Simulation summary

Q: What does DFT-r2SCAN give for CaZnOS (calcium zinc oxysulfide) [P6$_3$mc, no. 186]?
A: The volume per atom is 17.3 A^3/atom.